{"formula": "AuAsTe₂", "sg": "P2", "xc": "HSE06", "calculated least direct gap [eV]": 1.11, "calculated band gap with spin-orbit coupling [eV]": 0.87, "calculated least direct gap with spin-orbit coupling [eV]": 1.10}
{"formula": "HfTiIr", "sg": "Imma", "xc": "r2SCAN", "interband ε2 (0.5 eV)": 26, "interband ε2 (0.75 eV)": 35, "interband ε2 (1 eV)": 47, "interband ε2 (1.25 eV)": 39, "interband ε2 (1.5 eV)": 29, "interband ε2 (2 eV)": 25}